Hf-Fe-Cu compound Hf2FeCu in P4/mmm | MACE-MPA-0 (machine-learned potential) | V/N 16.3 Å³ per atom
ZrTi3B2 in P-1, -0.75% biaxial strain in the (100) plane | DFT-PBEsol | V/N 13.5 Å³ per atom